DFT results

[AM05] Au2Y2Te [No. 38]: calculated VBM–CBM gap = 0.00 eV
[PBEsol] Sr2As2O2Te3 [No. 12]: volume per atom = 24.3 Å^3/atom
[rVV10] Rh3CoO8 [No. 166] (remark: doubtful): incompressibility = 81 GPa
[AM05] Zn3Cd3S2Se4 [No. 156]: volume per atom = 24.4 Å^3/atom
[r2SCAN] GaNi2Pd [No. 123]: ΔEf = -0.30 eV atom⁻¹
[PET-OMat-S (machine-learned potential)] Ni7Ge [No. 225] (remark: without LO-TO splitting): highest phonon wavenumber at q = 0 (without LO–TO splitting) = 300 cm^-1
[LDA] Hf2S3Se [Pm]: calculated direct gap Eg,dir = 0.863 eV
[LDA] Ge4SeTe3 [Cmmm] (remark: doubtful: the gap is so narrow that the bands may be crossed or inverted): calculated direct gap Eg,dir = 0.096 eV